amorphous SiN:H containing 20 at.% hydrogen (modeled as Si₄₄N₆₂H₂₆), one H2O molecule, at one cell's lowest site, centred 2.04 Å from the nearest atom of the undisturbed glass, closest contact O to H 1.95 Å, at rest / r2SCAN+rVV10 (remark: the glass is a bond-switching model; for the intact gas, which may also react with the glass) / harmonic wavenumber ν̃ of the 7th highest guest mode in a rigid glass matrix: 180 cm-1 / harmonic wavenumber ν̃ of the 8th highest guest mode in a rigid glass matrix: 150 cm-1 / harmonic wavenumber ν̃ of the 9th highest guest mode in a rigid glass matrix: 80 cm-1
amorphous porous organosilicate (SiCOH) with a 2:3 molar ratio of methyl groups to silicon (Si₂₇C₁₈O₄₅H₅₄ structural model), one Cl2 molecule, at one cell's bottleneck, centred 2.71 Å from the nearest atom of the undisturbed glass, closest contact Cl to H 2.78 Å, at the transition state / r2SCAN+rVV10 (remark: the glass is a bond-switching model; for the intact gas, which may also react with the glass; what the saddle joins is unconfirmed; the barrier is only a lower bound for its path) / largest harmonic wavenumber of the guest species with the host immobilized: 540 cm-1 / 2nd highest harmonic vibrational wavenumber of the guest in the rigid glass: 110 cm-1 / 3rd highest harmonic vibrational wavenumber of the guest in the rigid glass: 80 cm-1 / harmonic wavenumber ν̃ of the 4th highest guest mode in a rigid glass matrix: 80 cm-1 / harmonic wavenumber ν̃ of the 5th highest guest mode in a rigid glass matrix: 60 cm-1
amorphous Al2SiO5, one He atom, at one cell's bottleneck, in a ring of 3 Al, 3 Si and 6 O atoms, centred 1.84 Å from the nearest atom of the undisturbed glass, closest contact He to O 2.15 Å, at the transition state / r2SCAN+rVV10 (remark: a learned potential made the glass) / largest harmonic wavenumber of the guest species with the host immobilized: 680 cm-1 / 2nd highest harmonic vibrational wavenumber of the guest in the rigid glass: 370 cm-1
organosilica glass (SiCOH) with equimolar CH3 and Si (model composition Si₂₂C₂₂O₃₃H₆₆), one Xe atom, at one cell's bottleneck, centred 1.53 Å from the nearest atom of the undisturbed glass, closest contact Xe to H 2.87 Å, at the transition state / r2SCAN+rVV10 (remark: the glass is a bond-switching model; what the saddle joins is unconfirmed; one of the path's saddles is unconfirmed, so the barrier may be too low; a lower path may be missing; the top is approximate, as no saddle converged) / largest harmonic wavenumber of the guest species with the host immobilized: 90 cm-1 / 2nd highest harmonic vibrational wavenumber of the guest in the rigid glass: 60 cm-1
Nb₂O₅ in non-crystalline form, one He atom, at one cell's bottleneck, in a ring of 6 Nb and 6 O atoms, centred 1.99 Å from the nearest atom of the undisturbed glass, closest contact He to O 2.20 Å, at the transition state / r2SCAN+rVV10 (remark: a learned potential made the glass) / largest harmonic wavenumber of the guest species with the host immobilized: 580 cm-1 / 2nd highest harmonic vibrational wavenumber of the guest in the rigid glass: 380 cm-1
B/P co-doped amorphous silica (3 B and 2 P per 14 Si, Si₂₈B₆P₄O₇₅ supercell), one Kr atom, at one cell's bottleneck, in a ring of 5 Si, 1 B, 1 P and 7 O atoms, centred 2.05 Å from the nearest atom of the undisturbed glass, closest contact Kr to O 2.66 Å, at the transition state / r2SCAN+rVV10 (remark: the glass is a bond-switching model) / largest harmonic wavenumber of the guest species with the host immobilized: 190 cm-1 / 2nd highest harmonic vibrational wavenumber of the guest in the rigid glass: 150 cm-1
fluorosilicate glass (SiOF) with 7% F (modelled as Si36F8O68), one HF molecule, at one cell's bottleneck, in a ring of 13 Si and 13 O atoms, centred 2.34 Å from the nearest atom of the undisturbed glass, closest contact H to O 1.80 Å, at the transition state / r2SCAN+rVV10 (remark: the glass is a bond-switching model) / largest harmonic wavenumber of the guest species with the host immobilized: 3780 cm-1 / 2nd highest harmonic vibrational wavenumber of the guest in the rigid glass: 570 cm-1 / 3rd highest harmonic vibrational wavenumber of the guest in the rigid glass: 550 cm-1 / harmonic wavenumber ν̃ of the 4th highest guest mode in a rigid glass matrix: 210 cm-1 / harmonic wavenumber ν̃ of the 5th highest guest mode in a rigid glass matrix: 160 cm-1
a-SiCN:H (39 at.% H, Si₃₆N₂₂C₂₈H₅₄), one CO2 molecule, at one cell's lowest site, centred 2.13 Å from the nearest atom of the undisturbed glass, closest contact C to H 2.25 Å, at rest / r2SCAN+rVV10 (remark: the glass is a bond-switching model; for the intact gas, which may also react with the glass) / harmonic wavenumber ν̃ of the 7th highest guest mode in a rigid glass matrix: 100 cm-1 / harmonic wavenumber ν̃ of the 8th highest guest mode in a rigid glass matrix: 70 cm-1 / harmonic wavenumber ν̃ of the 9th highest guest mode in a rigid glass matrix: 60 cm-1
methyl-terminated OSG (SiCOH) with Me/Si ≈ 0.33 (Si₃₀C₁₀O₅₅H₃₀ cell), one NO molecule, at one cell's bottleneck, centred 2.06 Å from the nearest atom of the undisturbed glass, closest contact N to H 2.42 Å, at the transition state / r2SCAN+rVV10 (remark: the glass is a bond-switching model; the search can miss sites where the gas takes an electron or reacts; the gas only turns or shifts at the saddle; the top is approximate, as no saddle converged) / largest harmonic wavenumber of the guest species with the host immobilized: 1970 cm-1 / 2nd highest harmonic vibrational wavenumber of the guest in the rigid glass: 200 cm-1 / 3rd highest harmonic vibrational wavenumber of the guest in the rigid glass: 190 cm-1 / harmonic wavenumber ν̃ of the 4th highest guest mode in a rigid glass matrix: 140 cm-1 / harmonic wavenumber ν̃ of the 5th highest guest mode in a rigid glass matrix: 100 cm-1
H-containing amorphous SiOCN (11 at.% H, simulated as Si₄₀O₄₀N₁₈C₁₀H₁₄), one H2 molecule, at one cell's lowest site, centred 2.33 Å from the nearest atom of the undisturbed glass, closest contact H to H 2.34 Å, at rest / r2SCAN+rVV10 (remark: the glass is a bond-switching model) / largest harmonic wavenumber of the guest species with the host immobilized: 4330 cm-1 / 2nd highest harmonic vibrational wavenumber of the guest in the rigid glass: 380 cm-1 / 3rd highest harmonic vibrational wavenumber of the guest in the rigid glass: 260 cm-1 / harmonic wavenumber ν̃ of the 4th highest guest mode in a rigid glass matrix: 200 cm-1 / harmonic wavenumber ν̃ of the 5th highest guest mode in a rigid glass matrix: 180 cm-1
TiO₂ in non-crystalline form, one He atom, at one cell's bottleneck, in a ring of 5 Ti and 5 O atoms, centred 1.73 Å from the nearest atom of the undisturbed glass, closest contact He to O 2.04 Å, at the transition state / r2SCAN+rVV10 (remark: a learned potential made the glass) / largest harmonic wavenumber of the guest species with the host immobilized: 760 cm-1 / 2nd highest harmonic vibrational wavenumber of the guest in the rigid glass: 540 cm-1
hydrogenated amorphous silicon carbonitride (SiCN:H) with 21% H (modelled as Si46N32C26H28), one CO2 molecule, at one cell's lowest site, centred 2.38 Å from the nearest atom of the undisturbed glass, closest contact O to H 2.24 Å, at rest / r2SCAN+rVV10 (remark: the glass is a bond-switching model; for the intact gas, which may also react with the glass) / largest harmonic wavenumber of the guest species with the host immobilized: 2400 cm-1 / 2nd highest harmonic vibrational wavenumber of the guest in the rigid glass: 1350 cm-1 / 3rd highest harmonic vibrational wavenumber of the guest in the rigid glass: 620 cm-1 / harmonic wavenumber ν̃ of the 4th highest guest mode in a rigid glass matrix: 620 cm-1 / harmonic wavenumber ν̃ of the 5th highest guest mode in a rigid glass matrix: 150 cm-1 / harmonic wavenumber ν̃ of the 6th highest guest mode in a rigid glass matrix: 130 cm-1
densified glassy SiO₂, one H2 molecule, at one cell's bottleneck, in a ring of 8 Si and 8 O atoms, centred 1.92 Å from the nearest atom of the undisturbed glass, closest contact H to O 2.18 Å, at the transition state / r2SCAN+rVV10 (remark: the glass is a bond-switching model) / largest harmonic wavenumber of the guest species with the host immobilized: 4480 cm-1 / 2nd highest harmonic vibrational wavenumber of the guest in the rigid glass: 850 cm-1 / 3rd highest harmonic vibrational wavenumber of the guest in the rigid glass: 640 cm-1 / harmonic wavenumber ν̃ of the 4th highest guest mode in a rigid glass matrix: 490 cm-1 / harmonic wavenumber ν̃ of the 5th highest guest mode in a rigid glass matrix: 190 cm-1
Si₂N₂O in non-crystalline form, one triplet O2 molecule, at one cell's lowest site, centred 3.23 Å from the nearest atom of the undisturbed glass, closest contact O to O 3.07 Å, at rest / r2SCAN+rVV10 (remark: a learned potential made the glass; the search can miss sites where the gas takes an electron or reacts) / largest harmonic wavenumber of the guest species with the host immobilized: 1620 cm-1 / 2nd highest harmonic vibrational wavenumber of the guest in the rigid glass: 110 cm-1 / 3rd highest harmonic vibrational wavenumber of the guest in the rigid glass: 90 cm-1 / harmonic wavenumber ν̃ of the 4th highest guest mode in a rigid glass matrix: 60 cm-1 / harmonic wavenumber ν̃ of the 5th highest guest mode in a rigid glass matrix: 60 cm-1 / harmonic wavenumber ν̃ of the 6th highest guest mode in a rigid glass matrix: 50 cm-1
AlN in non-crystalline form, one Kr atom, at one cell's lowest site, centred 2.15 Å from the nearest atom of the undisturbed glass, closest contact Kr to N 2.49 Å, at rest / r2SCAN+rVV10 (remark: a learned potential made the glass) / largest harmonic wavenumber of the guest species with the host immobilized: 260 cm-1 / 2nd highest harmonic vibrational wavenumber of the guest in the rigid glass: 150 cm-1 / 3rd highest harmonic vibrational wavenumber of the guest in the rigid glass: 130 cm-1
ZrO₂ in non-crystalline form, one N2 molecule, at one cell's bottleneck, in a ring of 6 Zr and 6 O atoms, centred 1.32 Å from the nearest atom of the undisturbed glass, closest contact N to O 2.09 Å, at the transition state / r2SCAN+rVV10 (remark: a learned potential made the glass; bonds of the glass change; for the intact gas, which may also react with the glass; a lower path may be missing) / largest harmonic wavenumber of the guest species with the host immobilized: 2400 cm-1 / 2nd highest harmonic vibrational wavenumber of the guest in the rigid glass: 490 cm-1 / 3rd highest harmonic vibrational wavenumber of the guest in the rigid glass: 370 cm-1 / harmonic wavenumber ν̃ of the 4th highest guest mode in a rigid glass matrix: 340 cm-1 / harmonic wavenumber ν̃ of the 5th highest guest mode in a rigid glass matrix: 280 cm-1
a-C:H with a hydrogen content of 36 at.% (simulation cell C₉₆H₅₄), one H2O molecule, at one cell's lowest site, centred 2.59 Å from the nearest atom of the undisturbed glass, closest contact H to H 2.25 Å, at rest / r2SCAN+rVV10 (remark: the glass is a bond-switching model; for the intact gas, which may also react with the glass) / largest harmonic wavenumber of the guest species with the host immobilized: 3810 cm-1 / 2nd highest harmonic vibrational wavenumber of the guest in the rigid glass: 3610 cm-1 / 3rd highest harmonic vibrational wavenumber of the guest in the rigid glass: 1590 cm-1 / harmonic wavenumber ν̃ of the 4th highest guest mode in a rigid glass matrix: 410 cm-1 / harmonic wavenumber ν̃ of the 5th highest guest mode in a rigid glass matrix: 310 cm-1 / harmonic wavenumber ν̃ of the 6th highest guest mode in a rigid glass matrix: 110 cm-1
amorphous sp² network of BN, one Ar atom, at one cell's lowest site, centred 2.85 Å from the nearest atom of the undisturbed glass, closest contact Ar to B 3.09 Å, at rest / r2SCAN+rVV10 (remark: the glass is a bond-switching model; bonds of the glass change; counted from a lower form of the glass) / largest harmonic wavenumber of the guest species with the host immobilized: 130 cm-1 / 2nd highest harmonic vibrational wavenumber of the guest in the rigid glass: 90 cm-1 / 3rd highest harmonic vibrational wavenumber of the guest in the rigid glass: 70 cm-1
Al₂O₃ in non-crystalline form, one H2 molecule, at one cell's lowest site, centred 2.61 Å from the nearest atom of the undisturbed glass, closest contact H to O 2.32 Å, at rest / r2SCAN+rVV10 (remark: a learned potential made the glass) / largest harmonic wavenumber of the guest species with the host immobilized: 4340 cm-1 / 2nd highest harmonic vibrational wavenumber of the guest in the rigid glass: 470 cm-1 / 3rd highest harmonic vibrational wavenumber of the guest in the rigid glass: 450 cm-1 / harmonic wavenumber ν̃ of the 4th highest guest mode in a rigid glass matrix: 390 cm-1 / harmonic wavenumber ν̃ of the 5th highest guest mode in a rigid glass matrix: 350 cm-1 / harmonic wavenumber ν̃ of the 6th highest guest mode in a rigid glass matrix: 270 cm-1
amorphous silicon oxycarbide with 9% C and no H (modelled as Si42C10O64), one NH3 molecule, at one cell's lowest site, centred 2.19 Å from the nearest atom of the undisturbed glass, closest contact N to Si 1.98 Å, at rest / r2SCAN+rVV10 (remark: the glass is a bond-switching model; for the intact gas, which may also react with the glass) / largest harmonic wavenumber of the guest species with the host immobilized: 3520 cm-1 / 2nd highest harmonic vibrational wavenumber of the guest in the rigid glass: 3500 cm-1 / 3rd highest harmonic vibrational wavenumber of the guest in the rigid glass: 3390 cm-1 / harmonic wavenumber ν̃ of the 4th highest guest mode in a rigid glass matrix: 1620 cm-1 / harmonic wavenumber ν̃ of the 5th highest guest mode in a rigid glass matrix: 1610 cm-1 / harmonic wavenumber ν̃ of the 6th highest guest mode in a rigid glass matrix: 1300 cm-1
amorphous SiO2 with one OH group to six Si (modelled as Si36O75H6), one CH4 molecule, at one cell's bottleneck, in a ring of 12 Si and 12 O atoms, centred 2.35 Å from the nearest atom of the undisturbed glass, closest contact H to O 2.11 Å, at the transition state / r2SCAN+rVV10 (remark: the glass is a bond-switching model) / largest harmonic wavenumber of the guest species with the host immobilized: 3330 cm-1 / 2nd highest harmonic vibrational wavenumber of the guest in the rigid glass: 3190 cm-1 / 3rd highest harmonic vibrational wavenumber of the guest in the rigid glass: 3160 cm-1 / harmonic wavenumber ν̃ of the 4th highest guest mode in a rigid glass matrix: 3060 cm-1 / harmonic wavenumber ν̃ of the 5th highest guest mode in a rigid glass matrix: 1560 cm-1 / harmonic wavenumber ν̃ of the 6th highest guest mode in a rigid glass matrix: 1560 cm-1
amorphous Si₄₀C₄₄H₆₀ (SiC:H, [H] = 42 at.%), one CH4 molecule, at one cell's lowest site, centred 2.35 Å from the nearest atom of the undisturbed glass, closest contact H to H 1.90 Å, at rest / r2SCAN+rVV10 (remark: the glass is a bond-switching model) / harmonic wavenumber ν̃ of the 7th highest guest mode in a rigid glass matrix: 1310 cm-1 / harmonic wavenumber ν̃ of the 8th highest guest mode in a rigid glass matrix: 1310 cm-1 / harmonic wavenumber ν̃ of the 9th highest guest mode in a rigid glass matrix: 1300 cm-1 / harmonic wavenumber ν̃ of the 10th highest guest mode in a rigid glass matrix: 310 cm-1 / harmonic wavenumber ν̃ of the 11th highest guest mode in a rigid glass matrix: 210 cm-1 / harmonic wavenumber ν̃ of the 12th highest guest mode in a rigid glass matrix: 180 cm-1
silicon-rich a-SiN:H ([H] = 13 at.%, cell composition Si₅₂N₅₆H₁₆), one H2O molecule, at one cell's lowest site, centred 2.32 Å from the nearest atom of the undisturbed glass, closest contact H to N 1.83 Å, at rest / r2SCAN+rVV10 (remark: the glass is a bond-switching model; for the intact gas, which may also react with the glass) / harmonic wavenumber ν̃ of the 7th highest guest mode in a rigid glass matrix: 290 cm-1 / harmonic wavenumber ν̃ of the 8th highest guest mode in a rigid glass matrix: 240 cm-1 / harmonic wavenumber ν̃ of the 9th highest guest mode in a rigid glass matrix: 190 cm-1
HfO₂ in non-crystalline form, one Kr atom, at one cell's bottleneck, centred 1.18 Å from the nearest atom of the undisturbed glass, closest contact Kr to O 2.43 Å, at the transition state / r2SCAN+rVV10 (remark: a learned potential made the glass; bonds of the glass change; the gas only turns or shifts at the saddle; the barrier is only a lower bound for its path; a lower path may be missing) / largest harmonic wavenumber of the guest species with the host immobilized: 260 cm-1 / 2nd highest harmonic vibrational wavenumber of the guest in the rigid glass: 180 cm-1